Within HSE06 hybrid DFT, an interstitial Li atom (Liᵢ) in hexagonal lanthanum oxide (atoms exchanged with reservoirs of the pure elements) (remark: a lower state may be missing; not checked against measurements) is found to have a formation energy (EF = Eg/2) of 0.01 eV, a favored charge state for the Fermi level at the gap center of 1 e, a formation energy at the VBM for charge state +1 of -2.63 eV and a formation energy at the VBM for charge state 0 of 2.18 eV.
Gd on Hf's site in HfO2 (P42/nmc) (with the pure elements as reservoirs) was studied in HSE06 hybrid DFT (remark: a hybrid suits this metal reservoir poorly; the guest's 4f shell is frozen; not checked against measurements), where its formation energy (EF = Eg/2) equals 0.77 eV, its favored charge state for the Fermi level at the gap center equals -1 e and its formation energy at the VBM for charge state -1 equals 3.93 eV.
An interstitial H atom (Hᵢ) in zircon (ZrSiO₄) (atoms exchanged with reservoirs of the pure elements) was studied in r2SCAN with HSE06 band edges (remark: a lower state may be missing; not checked against measurements), where its formation energy (EF = Eg/2) equals 0.60 eV and its favored charge state for the Fermi level at the gap center equals 1 e.
Pb on Zr's site in ZrO2 (P42/nmc) (with the pure elements as reservoirs) was studied in r2SCAN with HSE06 band edges (remark: not checked against measurements), where its formation energy (EF = Eg/2) equals 8.65 eV and its favored charge state for the Fermi level at the gap center equals 0.00 e.
Within rev-vdW-DF2 with HSE06 band edges, a Ba-on-In substitution (Ba_In) in zinc-blende indium phosphide (atoms exchanged with reservoirs of the pure elements) (remark: not converged with the cell's size; not checked against measurements) is found to have a formation energy (EF = Eg/2) of 0.65 eV and a favored charge state for the Fermi level at the gap center of -1 e.
A Ga-on-Hf substitution (Ga_Hf) in ordered Hf₀.₅Zr₀.₅O₂ (P2₁) (ordered compound, μi set to the pure elements) was studied in r2SCAN with HSE06 band edges (remark: not checked against measurements), where its formation energy (EF = Eg/2) equals 6.20 eV and its favored charge state for the Fermi level at the gap center equals -1 e.
Within r2SCAN with HSE06 band edges, a Na-on-Al substitution (Na_Al) in YAl₃N₄ (yttrium aluminum nitride) (Cm) (chemically ordered alloy, 2a site, 4 N neighbors, mean bond length 1.95 Å, elemental reservoirs) (remark: not converged with the cell's size; not checked against measurements) is found to have a formation energy (EF = Eg/2) of 4.54 eV and a favored charge state for the Fermi level at the gap center of -2 e.
Within rev-vdW-DF2 with HSE06 band edges, an interstitial Zn atom (Znᵢ) in yttrium aluminum garnet (YAG) (atoms exchanged with reservoirs of the pure elements) (remark: a lower state may be missing; not checked against measurements) is found to have a formation energy (EF = Eg/2) of 3.33 eV and a favored charge state for the Fermi level at the gap center of 2 e.
Cu on Be's site in wurtzite BeO (P63mc) (with the pure elements as reservoirs) was studied in r2SCAN with HSE06 band edges (remark: not checked against measurements), where its formation energy (EF = Eg/2) equals 5.73 eV and its favored charge state for the Fermi level at the gap center equals -1 e.
Within HSE06 hybrid DFT, a Ti-on-C substitution (Ti_C) in 4H-silicon carbide (P6₃mc) (2b site, 4 Si neighbours, mean distance 1.88 Å, μi = μi(elemental phase)) (remark: a hybrid suits this metal reservoir poorly; not checked against measurements) is found to have a formation energy (EF = Eg/2) of 6.50 eV, a favored charge state for the Fermi level at the gap center of 1 e, a formation energy at the VBM for charge state +3 of 3.25 eV, a formation energy at the VBM for charge state +2 of 3.41 eV, a formation energy at the VBM for charge state +1 of 4.93 eV and a formation energy at the VBM for charge state 0 of 7.50 eV.
Within r2SCAN with HSE06 band edges, an interstitial Ru atom (Ruᵢ) in ferroelectric lithium niobate (atoms exchanged with reservoirs of the pure elements) (remark: a lower state may be missing; an unsure finite-size correction; the guest may have taken a host atom's site; not checked against measurements) is found to have a formation energy (EF = Eg/2) of 0.14 eV and a favored charge state for the Fermi level at the gap center of 4 e.
Within rev-vdW-DF2 with HSE06 band edges, an interstitial Zn atom (Znᵢ) in α-tin monoxide (P4/nmm) (atoms exchanged with reservoirs of the pure elements) (remark: an unsure finite-size correction; a lower state may be missing; not checked against measurements) is found to have a formation energy (EF = Eg/2) of 2.63 eV and a favored charge state for the Fermi level at the gap center of 1 e.
Co on Zn's site in wurtzite ZnO (P63mc) (with the pure elements as reservoirs) was studied in HSE06 hybrid DFT (remark: a hybrid suits this metal reservoir poorly; not checked against measurements), where its formation energy (EF = Eg/2) equals 0.01 eV, its favored charge state for the Fermi level at the gap center equals 0.00 e, its formation energy at the VBM for charge state +1 equals -1.07 eV and its formation energy at the VBM for charge state 0 equals 0.01 eV.
Within HSE06 hybrid DFT, an interstitial C atom (Cᵢ) in hexagonal cadmium sulfide (atoms exchanged with reservoirs of the pure elements) (remark: a lower state may be missing; not checked against measurements) is found to have a formation energy (EF = Eg/2) of 4.95 eV, a favored charge state for the Fermi level at the gap center of 1 e, a formation energy at the VBM for charge state +4 of 2.13 eV, a formation energy at the VBM for charge state +3 of 2.29 eV, a formation energy at the VBM for charge state +1 of 3.83 eV and a formation energy at the VBM for charge state 0 of 5.30 eV.
Within rev-vdW-DF2 with HSE06 band edges, a F-on-O substitution (F_O) in dysprosium oxide (Ia3̄) (atoms exchanged with reservoirs of the pure elements) (remark: the guest's 4f shell is frozen; not checked against measurements) is found to have a formation energy (EF = Eg/2) of -0.97 eV and a favored charge state for the Fermi level at the gap center of 1 e.
Within r2SCAN with HSE06 band edges, a Ca-on-Al substitution (Ca_Al) in zinc-blende aluminum arsenide (atoms exchanged with reservoirs of the pure elements) (remark: not checked against measurements) is found to have a formation energy (EF = Eg/2) of 0.56 eV and a favored charge state for the Fermi level at the gap center of -1 e.
Within HSE06 hybrid DFT, a Ru-on-W substitution (Ru_W) in 2H-tungsten disulfide (P6₃/mmc) (atoms exchanged with reservoirs of the pure elements) (remark: a hybrid suits this metal reservoir poorly; not checked against measurements) is found to have a formation energy (EF = Eg/2) of 2.73 eV, a favored charge state for the Fermi level at the gap center of 0.00 e, a formation energy at the VBM for charge state +1 of 2.42 eV and a formation energy at the VBM for charge state 0 of 2.73 eV.
Within HSE06 hybrid DFT, S on Se's site in wurtzite CdSe (P63mc) (with the pure elements as reservoirs) (remark: not checked against measurements) is found to have a formation energy (EF = Eg/2) of -0.04 eV, a favored charge state for the Fermi level at the gap center of 0.00 e and a formation energy at the VBM for charge state 0 of -0.04 eV.
Within rev-vdW-DF2 with HSE06 band edges, a substitutional Ge impurity (Ge_Te) in trigonal tellurium (atoms exchanged with reservoirs of the pure elements) (remark: an unsure finite-size correction; not checked against measurements) is found to have a formation energy (EF = Eg/2) of 0.47 eV and a favored charge state for the Fermi level at the gap center of -2 e.
Within rev-vdW-DF2 with HSE06 band edges, an O-on-N substitution (O_N) in h-boron nitride (P6₃/mmc) (atoms exchanged with reservoirs of the pure elements) (remark: not checked against measurements) is found to have a formation energy (EF = Eg/2) of -0.31 eV and a favored charge state for the Fermi level at the gap center of 1 e.
An interstitial Na atom (Naᵢ) in ordered Ga₀.₁₂₅Al₀.₈₇₅N (Cm) (ordered compound, μi set to the pure elements) was studied in rev-vdW-DF2 with HSE06 band edges (remark: a lower state may be missing; not checked against measurements), where its formation energy (EF = Eg/2) equals 4.51 eV and its favored charge state for the Fermi level at the gap center equals 1 e.
Within r2SCAN with HSE06 band edges, a Sb-on-Ti substitution (Sb_Ti) in anatase titanium dioxide (I4₁/amd) (atoms exchanged with reservoirs of the pure elements) (remark: not checked against measurements) is found to have a formation energy (EF = Eg/2) of 4.66 eV and a favored charge state for the Fermi level at the gap center of 1 e.
Within HSE06 hybrid DFT, an interstitial Pt atom (Ptᵢ) in wurtzite gallium nitride (P6₃mc) (atoms exchanged with reservoirs of the pure elements) (remark: a lower state may be missing; a hybrid suits this metal reservoir poorly; not checked against measurements) is found to have a formation energy (EF = Eg/2) of 6.90 eV, a favored charge state for the Fermi level at the gap center of 0.00 e, a formation energy at the VBM for charge state +4 of 4.66 eV, a formation energy at the VBM for charge state +2 of 4.78 eV, a formation energy at the VBM for charge state +1 of 5.47 eV and a formation energy at the VBM for charge state 0 of 6.90 eV.
Re on Ge's site in α-GeTe (R3m) (with the pure elements as reservoirs) was studied in HSE06 hybrid DFT (remark: a hybrid suits this metal reservoir poorly; not checked against measurements), where its formation energy (EF = Eg/2) equals 2.44 eV, its favored charge state for the Fermi level at the gap center equals 0.00 e, its formation energy at the VBM for charge state +2 equals 1.92 eV, its formation energy at the VBM for charge state +1 equals 2.10 eV, its formation energy at the VBM for charge state 0 equals 2.44 eV and its formation energy at the VBM for charge state -1 equals 3.01 eV.
Nb on Si's site in zinc-blende GeSi (F-43m) (with the pure elements as reservoirs) was studied in HSE06 hybrid DFT (remark: a hybrid suits this metal reservoir poorly; not checked against measurements), where its formation energy (EF = Eg/2) equals 2.91 eV, its favored charge state for the Fermi level at the gap center equals -1 e, its formation energy at the VBM for charge state +1 equals 2.92 eV, its formation energy at the VBM for charge state 0 equals 2.96 eV and its formation energy at the VBM for charge state -1 equals 3.46 eV.
Within rev-vdW-DF2 with HSE06 band edges, a Sn-on-Mo substitution (Sn_Mo) in 2H-molybdenum diselenide (atoms exchanged with reservoirs of the pure elements) (remark: not checked against measurements) is found to have a formation energy (EF = Eg/2) of 4.02 eV and a favored charge state for the Fermi level at the gap center of -1 e.
A Mn-on-Si substitution (Mn_Si) in alpha-silicon nitride (Wyckoff 6c, CN = 4 (N), d_avg = 1.74 Å, μi = μi(elemental phase)) was studied in rev-vdW-DF2 with HSE06 band edges (remark: not checked against measurements), where its formation energy (EF = Eg/2) equals 3.24 eV and its favored charge state for the Fermi level at the gap center equals -1 e.
A B-on-O substitution (B_O) in zircon-type hafnium silicate (atoms exchanged with reservoirs of the pure elements) was studied in rev-vdW-DF2 with HSE06 band edges (remark: not checked against measurements), where its formation energy (EF = Eg/2) equals 8.65 eV and its favored charge state for the Fermi level at the gap center equals 2 e.
Within r2SCAN with HSE06 band edges, a Cr-on-Ga substitution (Cr_Ga) in alpha-gallium oxide (R3̄c) (atoms exchanged with reservoirs of the pure elements) (remark: not checked against measurements) is found to have a formation energy (EF = Eg/2) of -0.84 eV and a favored charge state for the Fermi level at the gap center of 0.00 e.
A Zr-on-Ta substitution (Zr_Ta) in B-tantalum pentoxide (atoms exchanged with reservoirs of the pure elements) was studied in HSE06 hybrid DFT (remark: a hybrid suits this metal reservoir poorly; not checked against measurements), where its formation energy (EF = Eg/2) equals -0.29 eV, its favored charge state for the Fermi level at the gap center equals -1 e, its formation energy at the VBM for charge state +1 equals 0.17 eV and its formation energy at the VBM for charge state -1 equals 2.09 eV.
Within rev-vdW-DF2 with HSE06 band edges, a Pb-on-Zn substitution (Pb_Zn) in indium gallium zinc oxide (R3m) (atoms exchanged with reservoirs of the pure elements) (remark: not checked against measurements) is found to have a formation energy (EF = Eg/2) of 1.24 eV and a favored charge state for the Fermi level at the gap center of 2 e.
An interstitial W atom (Wᵢ) in α-arsenic triselenide (atoms exchanged with reservoirs of the pure elements) was studied in r2SCAN+rVV10 with HSE06 band edges (remark: a lower state may be missing; not checked against measurements), where its formation energy (EF = Eg/2) equals 1.77 eV and its favored charge state for the Fermi level at the gap center equals 0.00 e.